Calculated properties

DFT-r2SCAN gives scandium(II) oxide (Pmmn, #59) a r2SCAN resistivity of a square wire of width 8 nm at 300 K, including any spin-orbit correction of 48.7 μΩ-cm, a Drude scattering time τ at 300 K of 22.5 fs, a ρ_ph(77 K) from Ziman's formula (r2SCAN, with any SOC correction) of 2.90 μΩ-cm, a plasma energy ħω_p (r2SCAN) of 2.30 eV, a temperature coefficient of the phonon-limited resistivity at 300 K (r2SCAN, with any spin-orbit correction) of 0.442 % per K and a r2SCAN electrical resistivity anisotropy ratio (max/min, including any SOC correction) of 3.83.
DFT-HSE06 predicts that NaAs (P2₁2₁2₁, #19) has a cell volume per atom of 24.3 Å3/atom.
DFT-r2SCAN gives Zr₂Mo₂C₃ (C2/m, #12) a width of the hyperbolic energy window of 0.00 eV, a CIELAB chroma of 5, a lightness index L* of 77, an a* (CIE 1976 L*a*b*) of -1, a b* of 5 and a minimum plasma frequency over polarization directions of 3.61 eV.
r²SCAN+rVV10 predicts that Y₆PoO₁₂ (R3̄, #148) has an E_form of -3.35 eV per atom.
DFT-r2SCAN gives the (112) surface plane of TaFeGe (Pnma, #62) a surface formation energy of 1.89 J/m^2.
r²SCAN+U gives SrV₄O₉ (P4/n, #85) a frequency of the lowest-lying optical mode of 99 cm⁻¹.
BSE on r²SCAN gives zircon-type calcium chromate(VI) an O K-edge XLD of 1.32 Mb and an energy of the first O K-edge peak below the conduction band minimum (BSE) of 3.0 eV.
r²SCANh, of the electrons alone, at long wavelengths predicts that rubidium tetratitanate (C2/m, #12) has a linear birefringence of 0.242 and a real part of the refractive index of 1.972.